Computed values

compound; system; theory; remark; result
GaN(0001), with NH2 on three in four of the top Ga atoms and NH3 on the rest; "surface N atom (bonded to 3 H and Ga; donating 3 H bonds to N; level with the surface's top heavy atom; one of 3 alike)"; r2SCAN on r2SCAN+rVV10 geometries; the slab has an unscreened polarization field; "Q_Bader of N (ground state) -1.38 e; QTAIM charge of N in the presence of the core hole, including the hole's charge -1.36 e"
clean Si-Co-Si trilayer-terminated CoSi2(111); "N atom (in C8H21N2Si; bonded to H, C and Si, and to Si of the surface) of reacted SiH2(NHtBu)2 (split into C8H21N2Si (on Co and Si) and H (on Co and Si)), coverage = 0.91/nm2"; r2SCAN on r2SCAN+rVV10 geometries; other products may be lower; "Q_Bader of N (ground state) -1.62 e; QTAIM charge of N in the presence of the core hole, including the hole's charge -1.44 e; Bader electron gain ΔN of the adsorbate in response to core ionization (overestimates the transferred charge) 0.53"
gaseous (tert-butylimido)tris(diethylamido)tantalum (Ta(NtBu)(NEt2)3); "N atom (bonded to 2 C and Ta; one of 3 alike), isolated molecule"; r2SCAN on r2SCAN+rVV10 geometries; -; "Q_Bader of N (ground state) -1.27 e; QTAIM charge of N in the presence of the core hole, including the hole's charge -1.19 e; max–min spread in initial-state N 1s chemical shifts among like atoms 0.12 eV"
β-Si3N4(0001) slab terminated by 6.0 NH2 and 6.0 NH per square nanometer of surface; "surface N atom (bonded to H and Si, and to Hf of the adsorbate; accepting an H bond from N; 0.1 Å above the adsorbate-free surface's top heavy atom) beside the adsorbed product of the step N-H* + Hf(NEtMe)4 → N-Hf(NEtMe)3* + HNEtMe, coverage = 0.67/nm2"; r2SCAN on r2SCAN+rVV10 geometries; the product may have lower forms; "Q_Bader of N (ground state) -1.80 e; QTAIM charge of N in the presence of the core hole, including the hole's charge -1.47 e"